crystal, space group, case, theory, remark, result
ordered RbBr₀.₅I₀.₅, "P4/mmm, no. 123", "neutral Rb monovacancy (next to 4 Br and 2 I), 32 atoms per supercell", GGA-PBEsol, "doubtful: the moment doesn't fit the electron count, so bands are partly filled on this k-mesh", net spin magnetization integrated over the cell 0.604 Bohr magnetons; maximum local spin moment 0.074 Bohr magnetons
ordered Al₀.₂₅In₀.₅Ga₀.₂₅Se, -, 2D sheet, PBE+D3(BJ), doubtful, electron affinity (EA) 4.38 eV
ordered PdGe₀.₅Si₀.₅, "Pmn2₁, no. 31", -, PET-OMat-S (machine-learned potential), -, E_f -0.48 eV per atom
Pt₅AgCu₃Al₃, "P2/m, no. 10", "Au substitutional on Pt (next to 2 Ag, 4 Al, 4 Cu and 2 Pt), dopant: Au, 10%", GGA-PBEsol, -, unit-cell parameter a 5.575 Å; lattice parameter b 3.591 Å; c-axis lattice parameter 8.756 Å; mean distance between the dopant and its 12 nearest neighbours 2.733 Å; change in average atomic volume 0.776 %
ZnN₄H₈Br₂, "C2/m, no. 12", "neutral antisite N on the Br sublattice, 30 atoms per supercell", HSE06@PBE, -, calculated maximum gap around the Fermi energy 3.246 eV; calculated occupied-unoccupied gap 3.246 eV; net spin magnetization integrated over the cell 2 Bohr magnetons; maximum local spin moment 0.635 Bohr magnetons
MgAl₄, "P1̄, no. 2", "(010) face, thickness t = 9.4 Å", LDA, doubtful: it includes the strain energy of another functional's geometry, surface energy 1.06 J m-2
vanadium monoboride (VB), -, "(110)-oriented slab, roughly 8 angstroms thick", WC, -, density of states within about 0.2 eV of the Fermi energy 0.767 states/eV per atom
SnGeSi, P3m1, -, WC, -, density of states within about 0.4 eV of the Fermi energy 0.100 states/eV per atom
GaAl₅As₄Sb₂, "P1, no. 1", "neutral antisite As on the Al sublattice (site 3 of 5), 24-atom host supercell, chemical potentials taken from the elemental phases", PET-OMAD-S (machine-learned potential), -, E_f 1.99 eV
β1-NiZn, P4/mmm, "(110) surface, 9.4 Å film", PET-OMat-S (machine-learned potential), -, surface energy 1.59 J m-2
ordered TlGaSe₀.₅Te₀.₂₅S₁.₂₅, "Pm, no. 6", -, GGA-PBEsol, -, average bond length from Te to its 2 closest atoms 2.624 Å; average bond length from S to its 2 closest atoms 2.328 Å
ordered W₀.₅Mo₀.₅Te₂, "P2₁/m, no. 11", -, GGA-PBE, -, density of states within about 0.4 eV of the Fermi energy 0.317 states/eV per atom